1. WFeSi (space group F-43m, #216): r²SCAN average on-site force constant of W 335 N/m, average on-site force constant of Fe 331 N/m, average on-site force constant of Si 203 N/m
2. SrCuCrS₃ (space group Cmcm, #63): r²SCAN average on-site force constant of Sr 71 N/m, average on-site force constant of Cu 88 N/m, average on-site force constant of Cr 123 N/m, average on-site force constant of S 119 N/m
3. stannite Cu₂ZnGeTe₄: r2SCAN+rVV10 average on-site force constant of Cu 79 N/m, average on-site force constant of Zn 80 N/m, average on-site force constant of Ge 150 N/m, average on-site force constant of Te 130 N/m
4. Gd₇LuO₁₂ (space group I2₁2₁2₁, #24): r²SCAN average on-site force constant of Gd 234 N/m, average on-site force constant of Lu 238 N/m, average on-site force constant of O 152 N/m
5. Ca₂Si₉B₃₆C (space group Cm, #8): r²SCAN average on-site force constant of Ca 103 N/m, average on-site force constant of Si 243 N/m, average on-site force constant of B 319 N/m, average on-site force constant of C 392 N/m
6. Sm₂MnGa₆ (space group Fm-3m, #225): r²SCAN average on-site force constant of Sm 114 N/m, average on-site force constant of Mn 147 N/m, average on-site force constant of Ga 102 N/m
7. SrPdF₄ (space group I4/mcm, #140): r²SCAN average on-site force constant of Sr 124 N/m, average on-site force constant of Pd 368 N/m, average on-site force constant of F 113 N/m
8. BaAs₂O₆ (space group P-31m, #162): r²SCAN average on-site force constant of Ba 97 N/m, average on-site force constant of As 581 N/m, average on-site force constant of O 267 N/m